With r²SCAN, we obtain for BaSn2S5 (Pccn) a bandgap (r2SCAN, SOC not included) of 1.99 eV. When BaSn2S5 (orthorhombic) is measured, the band gap is 2.35 eV (single crystal, approximate value).
With r²SCAN, we obtain for SrLi2Cs2Br6 (C2/m, monoclinic) a bandgap (r2SCAN, SOC not included) of 4.99 eV.